{"formula": "BaSi6N8O", "sg": "Imm2", "case": "at 3 GPa", "xc": "PBEsol", "remark": "without LO-TO splitting", "highest phonon wavenumber at q = 0 (without LO–TO splitting) [cm-1]": 1137}
{"formula": "ordered Cs0.25K0.75Cl", "sg": "Cmmm, #65", "case": "+3% biaxial strain in the (010) plane", "xc": "r²SCAN", "remark": "without LO-TO splitting", "highest phonon wavenumber at q = 0 (without LO–TO splitting) [cm-1]": 165}